PBEsol predicts that the (110) face of B2 CoAl [Pm-3m, cubic] (6.0 Å thin film) has a density of states within about 0.2 eV of the Fermi energy of 0.861 states/eV per atom.
PBE predicts that InGaO3 [R3c, rhombohedral] has a me* of 0.17 m0.